{"formula": "SnGeSi₁₀", "sg": "#156", "case": "In at the Sn position, substituted fraction x = 1/4", "xc": "DFT-HSE06", "remark": "doubtful", "substitution energy [eV]": 0.39}
{"formula": "AlAsSiS", "sg": "#156", "case": "atomically thin sheet, 3 ML", "xc": "evGW0@r2SCAN", "theoretical band gap [eV]": 1.54}
{"formula": "InAl₅P₆", "sg": "#21", "xc": "HSE03", "theoretical largest E_g near the Fermi energy [eV]": 2.133, "theoretical highest occupied to lowest unoccupied eigenvalue gap [eV]": 2.133}
{"formula": "CoAgCu4", "sg": "P4mm", "xc": "PBEsol+DMFT", "max. long-lived d moment (PM state) [Bohr magnetons]": 1.372, "largest instantaneous d-shell magnetic moment [Bohr magnetons]": 1.747, "mass enhancement factor": 4.441}